DFT results

At the r2SCAN level, Al3B2P3Sb2 (R3m) (fixed Al3B2P3As2 cell) (remark: doubtful: the result may have an error that comes from the set-up or the analysis) shows a mean distance between the Sb site and its first-shell neighbors of 2.296 angstrom.

According to r2SCAN, MgSiSb2 (Cm) has a mean distance between the Sb site and its first-shell neighbors of 2.616 angstrom.